orthorhombic Mo₂N₅Y (space group #60); DFT (r2SCAN); formation enthalpy -0.7 eV per atom
Al3O4 (space group C2/m); DFT (r2SCAN); formation enthalpy -3.1 eV per atom
Ga3SbAs2 (space group P42/mmc); r2SCAN+rVV10; formation enthalpy -0.2 eV per atom
Fe2O3 (space group Cmc21); r2SCAN+U; formation enthalpy -1.6 eV per atom; vs measured: Fe2O3 (R-3c): formation enthalpy -825.5 kJ/mol (298 K)
orthorhombic BiGaO₃ (space group #38); DFT (r2SCAN); formation enthalpy -1.6 eV per atom
monoclinic CaO₅Sc₂Sr (space group #4); DFT (r2SCAN); formation enthalpy -3.5 eV per atom
B2O3 (space group P63); r2SCAN+rVV10; formation enthalpy -2.5 eV per atom; vs measured: B2O3 (hexagonal, P3121): formation enthalpy -1272 kJ/mol
triclinic GaLaTe₃ (space group #2); r2SCAN+rVV10; formation enthalpy -1.0 eV per atom